Computed values

formula  space group  system  functional  remark  result
monoclinic GeSi₅  C2/m, no. 12  -  DFT-PBE  -  average distance from Ge to its 4 nearest neighbors 2.429 Å
orthorhombic Ti₂Cu₂Na₄S₇Cl  Pmm2, no. 25  middle pair  DFT-PBEsol  doubtful: the cells may differ in a second way, such as a distortion that only some of them made, so their differences needn't come from the stated change  pair interaction energy (negative = attractive) 0.055 eV
Ti2N2FBr  -  neutral Ti vacancy (4-fold site) in a sheet, 24-atom cell, from the pure elements  DFT (LDA)  doubtful: it includes the strain energy of another functional's geometry  ΔEf 10.28 eV
rhombohedral AlGaSbAs  R3m, no. 160  neutral antisite Al on the Ga sublattice (Al_{Ga}), 28-atom cell, from the pure elements  DFT-PBEsol  -  ΔEf -0.03 eV
SnGe  P-6m2  (0001) surface, 7.0 Å film, hydrogen-capped  WC  -  vacuum work function 4.42 eV
orthorhombic Pb₂SeTe  Pmc2₁, no. 26  (1 1 0) surface plane, 6.3 Å film  DFT-PBEsol  -  IP 4.49 eV
Ta6SnSi  Pm-3  -  DFT-r2SCAN  -  density of states N(E) averaged over approximately EF ± 0.4 eV 0.915 states/eV per atom
orthorhombic ZnRuB₄  Pmm2, no. 25  (1 1 0) surface plane, 9.8 Å film  DFT-PBE  -  vacuum work function 4.26 eV
orthorhombic MoVTi₂N₂  Imm2, no. 44  -  PET-OMAD-S (machine-learned potential)  -  wavenumber of the lowest-lying optical phonon at the Brillouin zone centre (negative if imaginary) 150.9 cm-1
CsCl-type PdMg  Pm3̄m, no. 221  (1 1 0) surface plane, 11.3 Å film  LDA (VWN)  -  density of states N(E) averaged over approximately EF ± 0.2 eV 0.405 states/eV per atom
matlockite-type BaFCl  -  (1 0 0) surface plane, 4.4 Å film  HSE06@PBE  -  IP 8.44 eV
AlVLi₂O₄  -  (100) slab, about 10 Å thick (on the ordered crystal's own axes)  DFT-PBEsol  -  largest on-site spin moment 1.387 Bohr magnetons